The (N_Si–Ga_Si) defect complex in diamond cubic Si (charge 0, atom: Si with 1 N at 1.87 Å and 3 Si at 2.38 to 2.43 Å, 1.9 Å from the defect) was studied in PBEsol ΔSCF on r2SCAN geometries (remark: such values missed their lab check; one k-point can split like atoms by about 0.3 eV; the frozen core may make Si's shifts 10 to 20% too large), where its core-level Si 2p binding-energy shift (relative to the perfect crystal) equals 0.96 eV.
The reaction Hf(NH3)* + NH3(g) → Hf(NH3)2* at a top Hf atom (originally bonded to 5 F and 1 O) on amorphous HfO2 with 6.7 F per nm² (1.19 nm² cell) was studied in ωB97M-V//r2SCAN+rVV10 (remark: not checked against measurements; a state may be metastable; one patch of a glass that a learned potential made; the surface is metastable, as it has a lower form), where its reaction energy of the ligand's uptake equals -0.64 eV.
Within r2SCAN+rVV10, initially clean rutile TiO2(110) with 3.5 adsorbed HF molecules per nm² (1.15 nm² cell) (remark: a rebuilt layer, which a real surface needn't reach; sensitive to the slab's thickness) is found to have a mean Bader charge (added H bonded to 1 O) of 0.64 e and a mean H-O bond length (added H bonded to 1 O) of 0.975 Å.
Within ωB97M-V/C-PCM//B3LYP-D4, the aqueous cleavage of the Si-Cl bond of Si(OH)3-Cl by water (3 further explicit waters, in pure water, an alternative to the lowest path found, direct path with no adduct) (remark: this method missed its lab check) is found to have a Gibbs energy barrier at 25 °C (largest rise from the reactants or any minimum reached first) of 41.6 kJ/mol.